{"compound": "gas-phase electron-impact dissociative ionization AlO(OH) + e⁻ → O⁺ + Al(OH) + 2e⁻", "method": "B2GP-PLYP-D3(BJ)//ωB97X-D3(BJ)", "remark": "not checked against measurements", "thermochemical threshold at 0 K [eV]": 18.04}
{"compound": "electron-impact fragmentation of SiCl₃(NiPr₂) gas into the cation SiCl₂(NiPr₂)⁺ and the atomic anion Cl⁻", "method": "B2GP-PLYP-D3(BJ)//ωB97X-D3(BJ)", "remark": "not checked against measurements", "thermochemical threshold at 0 K [eV]": 7.49}
{"compound": "electron-impact fragmentation of ScCl₂I gas into the cation ScClI⁺ and the atomic anion Cl⁻", "method": "PBE0-D3(BJ)//ωB97X-D3(BJ)", "remark": "not checked against measurements", "thermochemical threshold at 0 K [eV]": 8.57}
{"compound": "ionizing electron–OCH₂CF₃ collision producing CF₃ + HCHO⁺ + 2e in the gas phase", "system": "parent molecule: 2,2,2-trifluoroethoxyl radical", "method": "B2GP-PLYP-D3(BJ)//ωB97X-D3(BJ)", "remark": "not checked against measurements", "thermochemical threshold at 0 K [eV]": 11.56}
{"compound": "the gas-phase dissociative electron attachment e⁻ + V(NMe2)4 → V(NMe2)3⁻ + NMe2", "method": "ωB97M-V//ωB97X-D3(BJ)", "remark": "not checked against measurements", "thermochemical threshold at 0 K [eV]": 2.24}
{"compound": "gas-phase CrO₂Cl⁺ production via e⁻ + CrO₂Cl(NH₂) → CrO₂Cl⁺ + NH₂ + 2e⁻", "method": "PBE0-D3(BJ)//ωB97X-D3(BJ)", "remark": "not checked against measurements", "thermochemical threshold at 0 K [eV]": 13.52}
{"compound": "gas-phase electron-impact dissociative ionization SbOF₃ + e⁻ → F⁺ + SbOF₂ + 2e⁻", "method": "CCSD(T)//ωB97X-D3(BJ)", "remark": "not checked against measurements", "thermochemical threshold at 0 K [eV]": 21.33}
{"compound": "neutral H loss channel in DEA to gaseous C₂H₅Cl leaving CH₂ClCH₂⁻ as a loosely bound complex", "system": "parent molecule: chloroethane", "method": "ωB97M-V//ωB97X-D3(BJ)", "remark": "not checked against measurements", "thermochemical threshold at 0 K [eV]": 1.34}
{"compound": "gas-phase dissociative electron attachment e⁻ + CF2=CFCH=CH2 → CH2CHCCF2 + F⁻", "system": "parent molecule: 1,1,2-trifluoro-1,3-butadiene", "method": "PBE0-D3(BJ)//ωB97X-D3(BJ)", "remark": "not checked against measurements", "thermochemical threshold at 0 K [eV]": 1.49}
{"compound": "the gas-phase ion-pair formation e⁻ + TiCl4(PH3) → TiCl3(PH3)⁺ + Cl⁻ + e⁻", "method": "ωB97M-V//ωB97X-D3(BJ)", "remark": "not checked against measurements", "thermochemical threshold at 0 K [eV]": 7.18}
{"compound": "reaction NbO₂Cl(g) + e⁻ → NbO₂(g) + Cl⁻(g)", "method": "CCSD(T)//ωB97X-D3(BJ)", "remark": "not checked against measurements; some of this molecule's thresholds have a large triples correction", "thermochemical threshold at 0 K [eV]": 1.15}
{"compound": "the gas-phase dissociative ionization e⁻ + Mo(PMe3)2 → Mo(PMe3) + PMe3⁺ + 2 e⁻", "method": "ωB97M-V//ωB97X-D3(BJ)", "remark": "not checked against measurements; a ground state's spin is unsure", "thermochemical threshold at 0 K [eV]": 8.88}
{"compound": "gas-phase dissociative electron attachment e⁻ + SiMe3(nPr) → SiMe3⁻ + nPr", "method": "PBE0-D3(BJ)//ωB97X-D3(BJ)", "remark": "not checked against measurements", "thermochemical threshold at 0 K [eV]": 2.89}
{"compound": "gas-phase dissociative ionization e⁻ + Ru(EtCp) → Ru + EtCp⁺ + 2 e⁻", "method": "ωB97M-V//ωB97X-D3(BJ)", "remark": "not checked against measurements; an atom's spin-orbit lowering may be too small; a ground state's spin is unsure", "thermochemical threshold at 0 K [eV]": 11.20}
{"compound": "gas-phase DEA reaction Ta(O)H₂ + e⁻ → TaH₂⁻ + O", "method": "r2SCAN-D4//ωB97X-D3(BJ)", "remark": "not checked against measurements; a ground state's spin is unsure", "thermochemical threshold at 0 K [eV]": 7.82}
{"compound": "ionizing electron–CrO₂(NH₂)₂ collision producing CrO₂(NH₂) + NH₂⁺ + 2e in the gas phase", "method": "B2GP-PLYP-D3(BJ)//ωB97X-D3(BJ)", "remark": "not checked against measurements; the double hybrid and the other functionals disagree; a structure keeps a stray imaginary mode; spin-contaminated", "thermochemical threshold at 0 K [eV]": 15.99}
{"compound": "electron-impact ion-pair formation of Nb⁺ and Cl⁻ from gas-phase NbCl", "method": "CCSD(T)//ωB97X-D3(BJ)", "remark": "not checked against measurements; an atom's spin-orbit lowering may be too small", "thermochemical threshold at 0 K [eV]": 7.75}
{"compound": "gas-phase CF₃CHOH⁺ production via e⁻ + (CF₃)₂CHOH → CF₃CHOH⁺ + CF₃ + 2e⁻", "system": "parent molecule: hexafluoroisopropanol", "method": "B2GP-PLYP-D3(BJ)//ωB97X-D3(BJ)", "remark": "this method's mean absolute error is over its lab check's limit", "thermochemical threshold at 0 K [eV]": 11.90}
{"compound": "polar dissociation of an isolated FeCl₂(CO)₂ molecule to FeCl₂(CO)⁻ and CO⁺ by electron impact", "method": "B2GP-PLYP-D3(BJ)//ωB97X-D3(BJ)", "remark": "not checked against measurements; spin-contaminated", "thermochemical threshold at 0 K [eV]": 12.57}
{"compound": "dissociative attachment of a free electron to an isolated MoH molecule producing Mo and H⁻", "method": "r2SCAN-D4//ωB97X-D3(BJ)", "remark": "not checked against measurements", "thermochemical threshold at 0 K [eV]": 1.62}
{"compound": "gas-phase dipolar dissociation e⁻ + In(PH₃) → PH₃⁺ + In⁻ + e⁻", "method": "CCSD(T)//ωB97X-D3(BJ)", "remark": "not checked against measurements; an atom's spin-orbit lowering may be too small", "thermochemical threshold at 0 K [eV]": 9.54}
{"compound": "the gas-phase dissociative electron attachment e⁻ + Pd(OH)2 → Pd(OH) + OH⁻", "method": "PBE0-D3(BJ)//ωB97X-D3(BJ)", "remark": "not checked against measurements", "thermochemical threshold at 0 K [eV]": 0.94}
{"compound": "gas-phase ion-pair formation e⁻ + NbCl4(SMe) → NbCl4⁺ + SMe⁻ + e⁻", "method": "ωB97M-V//ωB97X-D3(BJ)", "remark": "not checked against measurements", "thermochemical threshold at 0 K [eV]": 8.01}
{"compound": "gas-phase dissociative ionization e⁻ + MoMe6 → MoMe5 + CH3⁺ + 2 e⁻", "method": "r2SCAN-D4//ωB97X-D3(BJ)", "remark": "not checked against measurements", "thermochemical threshold at 0 K [eV]": 10.96}
{"compound": "gas-phase ion-pair formation e⁻ + WOCl4(PMe3) → WOCl4⁻ + PMe3⁺ + e⁻", "method": "B2GP-PLYP-D3(BJ)//ωB97X-D3(BJ)", "remark": "not checked against measurements", "thermochemical threshold at 0 K [eV]": 5.47}
{"compound": "gas-phase electron-impact dissociative ionization e + BCl₃(NH₃) → BCl₂(NH₃)⁺ + Cl + 2e", "method": "CCSD(T)//ωB97X-D3(BJ)", "remark": "not checked against measurements", "thermochemical threshold at 0 K [eV]": 10.55}
{"compound": "gas-phase electron-impact dissociative ionization e + TeI₃ → TeI₂⁺ + I + 2e", "method": "PBE0-D3(BJ)//ωB97X-D3(BJ)", "remark": "not checked against measurements", "thermochemical threshold at 0 K [eV]": 8.90}
{"compound": "gas-phase dissociative ionization e⁻ + GaCl(NEt2) → Ga(NEt2) + Cl⁺ + 2 e⁻", "method": "B2GP-PLYP-D3(BJ)//ωB97X-D3(BJ)", "remark": "not checked against measurements", "thermochemical threshold at 0 K [eV]": 15.36}
{"compound": "the gas-phase dissociative electron attachment e⁻ + WI → W + I⁻", "method": "B2GP-PLYP-D3(BJ)//ωB97X-D3(BJ)", "remark": "not checked against measurements; a ground state's spin is unsure", "thermochemical threshold at 0 K [eV]": 0.20}
{"compound": "electron-impact fragmentation of InCl₂(OH₂) gas into the cation InCl(OH₂)⁺ and the atomic anion Cl⁻", "method": "PBE0-D3(BJ)//ωB97X-D3(BJ)", "remark": "not checked against measurements", "thermochemical threshold at 0 K [eV]": 7.14}
{"compound": "gas-phase dissociative ionization e⁻ + Si(NH2)(OMe)3 → Si(NH2)(OMe)2 + OCH3⁺ (rearranged) + 2 e⁻", "method": "r2SCAN-D4//ωB97X-D3(BJ)", "remark": "not checked against measurements", "thermochemical threshold at 0 K [eV]": 12.36}
{"compound": "gas-phase ion-pair formation e⁻ + TiCl2(OEt) → TiCl(OEt)⁺ + Cl⁻ + e⁻", "method": "ωB97M-V//ωB97X-D3(BJ)", "remark": "not checked against measurements", "thermochemical threshold at 0 K [eV]": 8.16}